Calculated properties

Crystal & Symmetry & System & Theory & Remark & Result \\
\hline
CuAgHgSnSe$_{2}$Te$_{2}$ & C2 & +0.8% equibiaxial strain in (010) & DFT-r2SCAN & - & mean density of states in a window of roughly ±0.2 eV centred on E$_{F}$ 0.078 states/eV per atom; strain energy 0.520 meV per atom; direction-averaged in-plane stress σ$_{ip}$ (positive for tension) 0.348 GPa \\
CoAuSn4 & P4/mmm & - & TPSS & - & mean density of states in a window of roughly ±0.2 eV centred on E$_{F}$ 0.482 states/eV per atom \\
ThSi2-type YSi2 & I41/amd & -1.5% uniaxial strain along [100] & MVS & - & mean density of states in a window of roughly ±0.2 eV centred on E$_{F}$ 0.361 states/eV per atom \\
PtGe2 & Pnnm & +2% biaxial strain in the (001) plane, other dimensions held & HISS & - & mean density of states in a window of roughly ±0.2 eV centred on E$_{F}$ 0.269 states/eV per atom; strain energy 16.57 meV per atom; direction-averaged in-plane stress σ$_{ip}$ (positive for tension) 7.282 GPa \\
L12 CrPd3 & Pm-3m & - & rSCAN & not the ground state & mean density of states in a window of roughly ±0.2 eV centred on E$_{F}$ 1.427 states/eV per atom; mean Fermi speed 2.549 10⁵ m/s; spin polarization near the Fermi level 53.76 %; maximum atom-resolved spin moment 3.447 μ_B \\
Cu3Au-type Ni$_{3}$Sn & - & -1.5% equibiaxial strain in (001) & HSE12 & - & mean density of states in a window of roughly ±0.2 eV centred on E$_{F}$ 0.278 states/eV per atom; mean Fermi speed 3.243 10⁵ m/s; strain energy 4.910 meV per atom; direction-averaged in-plane stress σ$_{ip}$ (positive for tension) -4.360 GPa \\
YAu$_{2}$AgGa$_{2}$ & P$\bar{3}$m1 & - & r2SCAN+D3(BJ)+SOC & - & mean density of states in a window of roughly ±0.2 eV centred on E$_{F}$ 0.422 states/eV per atom \\
V$_{3}$Al & Cmmm & - & DFT-HSE06 & - & mean density of states in a window of roughly ±0.2 eV centred on E$_{F}$ 0.827 states/eV per atom; mean Fermi speed 3.543 10⁵ m/s \\
ScMoV4 & F-43m & - & DFT-PBEsol & doubtful: the average over energy may be far from the value at the Fermi level itself, and can even change the other way & mean density of states in a window of roughly ±0.2 eV centred on E$_{F}$ 1.847 states/eV per atom \\
ZrNbAs & I4/mmm & - & AM05 & - & mean density of states in a window of roughly ±0.2 eV centred on E$_{F}$ 0.547 states/eV per atom \\
ordered Si$_{0.5}$Ge$_{0.125}$Sn$_{0.375}$ & R3m & +1% equibiaxial strain in (0001) & DFT (LDA) & - & mean density of states in a window of roughly ±0.2 eV centred on E$_{F}$ 0.172 states/eV per atom \\
NiAuPb$_{2}$ & P$\bar{3}$m1 & - & DFT-HSE06 & - & mean density of states in a window of roughly ±0.2 eV centred on E$_{F}$ 0.463 states/eV per atom; mean Fermi speed 8.624 10⁵ m/s; VRH shear modulus G 25.47 GPa; Young's modulus (Voigt–Reuss–Hill average) 68.67 GPa; C$_{11}$ 100.7 GPa; C$_{12}$ 50.18 GPa \\
Zr5CN4 & P-6m2 & on the lattice of Nb5CN4 & DFT-r2SCAN & - & mean density of states in a window of roughly ±0.2 eV centred on E$_{F}$ 0.514 states/eV per atom \\
SnSiC & P-3m1 & -3% uniaxial strain along [1-100] & revTPSS & - & mean density of states in a window of roughly ±0.2 eV centred on E$_{F}$ 0.141 states/eV per atom \\
Ti$_{2}$NbAl$_{2}$ & Amm2 & lattice parameters set to Ti$_{2}$VAl$_{2}$ values & DFT-HSE06 & - & mean density of states in a window of roughly ±0.2 eV centred on E$_{F}$ 0.596 states/eV per atom \\
Co$_{2}$C & Pnnm & - & DFT-PBEsol & - & mean density of states in a window of roughly ±0.2 eV centred on E$_{F}$ 0.929 states/eV per atom; intraband plasma frequency ω$_{p}$ (isotropic average) 3.678 eV; (ρλ)_avg over directions 9.382 10⁻¹⁶ Ω m² \\
La2AgCu & P4/mmm & - & DFT-r2SCAN & - & mean density of states in a window of roughly ±0.2 eV centred on E$_{F}$ 0.893 states/eV per atom; mean Fermi speed 4.211 10⁵ m/s; intraband plasma frequency ω$_{p}$ (isotropic average) 4.640 eV; intraband plasma frequency ω$_{p}$ (E ∥ ab) 4.841 eV; c-axis Drude plasma frequency 4.209 eV; (ρλ)_avg over directions 12.45 10⁻¹⁶ Ω m² \\
ZrNb$_{3}$ & Fm$\bar{3}$m & - & PBEsol+SOC & - & mean density of states in a window of roughly ±0.2 eV centred on E$_{F}$ 1.669 states/eV per atom; mean Fermi speed 4.491 10⁵ m/s \\
YScAg$_{2}$ & Fm$\bar{3}$m & - & SCAN & - & mean density of states in a window of roughly ±0.2 eV centred on E$_{F}$ 0.617 states/eV per atom; mean Fermi speed 5.308 10⁵ m/s \\
TiTaGaC & P$\bar{3}$m1 & +3% biaxial strain in (0001), no Poisson relaxation & DFT-HSE06 & - & mean density of states in a window of roughly ±0.2 eV centred on E$_{F}$ 0.271 states/eV per atom; strain energy 33.33 meV per atom; direction-averaged in-plane stress σ$_{ip}$ (positive for tension) 11.81 GPa \\
YScCu2Ge2 & P3m1 & on the lattice of YScAu2Ge2 & DFT-r2SCAN & - & mean density of states in a window of roughly ±0.2 eV centred on E$_{F}$ 0.163 states/eV per atom \\
TaZn$_{2}$Sb & I$\bar{4}$m2 & - & DFT (LDA) & - & mean density of states in a window of roughly ±0.2 eV centred on E$_{F}$ 0.194 states/eV per atom; mean Fermi speed 3.729 10⁵ m/s \\
La$_{2}$MnCoSi$_{6}$ & Amm2 & -1.5% equibiaxial strain in (001) & r2SCAN+SOC & - & mean density of states in a window of roughly ±0.2 eV centred on E$_{F}$ 0.407 states/eV per atom; strain energy 5.283 meV per atom; direction-averaged in-plane stress σ$_{ip}$ (positive for tension) -3.341 GPa \\
TaW$_{3}$Mo$_{4}$ & Pmmm & +1.5% equibiaxial strain in (100) & DFT-HSE06 & - & mean density of states in a window of roughly ±0.2 eV centred on E$_{F}$ 0.398 states/eV per atom; direction-averaged in-plane stress σ$_{ip}$ (positive for tension) 8.543 GPa \\
IrRh$_{3}$ & I4/mmm & - & DFT-HSE06 & - & mean density of states in a window of roughly ±0.2 eV centred on E$_{F}$ 0.830 states/eV per atom; mean Fermi speed 6.572 10⁵ m/s \\
BaRh2Sn & R-3m & - & DFT-HSE06 & - & mean density of states in a window of roughly ±0.2 eV centred on E$_{F}$ 0.335 states/eV per atom; mean Fermi speed 6.086 10⁵ m/s \\
BiSbAs2 & R3m & +1% uniaxial strain along [1-100] & HSE06+D3(BJ) & - & mean density of states in a window of roughly ±0.2 eV centred on E$_{F}$ 0.126 states/eV per atom; strain energy 0.654 meV per atom; uniaxial stress (+ tensile, − compressive) 0.794 GPa \\
Ta2Si3C4Ge & I-4m2 & -4.5% biaxial strain in the (110) plane & DFT-r2SCAN & - & mean density of states in a window of roughly ±0.2 eV centred on E$_{F}$ 0.509 states/eV per atom; direction-averaged in-plane stress σ$_{ip}$ (positive for tension) -9.772 GPa \\
Nb3Ir2NiZnAl2 & Amm2 & - & r2SCAN+SOC & - & mean density of states in a window of roughly ±0.2 eV centred on E$_{F}$ 0.407 states/eV per atom \\
SrPdP & P$\bar{6}$m2 & - & DFT-HSE06 & - & mean density of states in a window of roughly ±0.2 eV centred on E$_{F}$ 0.321 states/eV per atom; mean Fermi speed 7.926 10⁵ m/s \\
Hf3ZrC4 & I4/mmm & - & DFT-r2SCAN & - & mean density of states in a window of roughly ±0.2 eV centred on E$_{F}$ 0.121 states/eV per atom \\
InGa2B2Bi5 & R3m & - & DFT-r2SCAN & - & mean density of states in a window of roughly ±0.2 eV centred on E$_{F}$ 0.170 states/eV per atom \\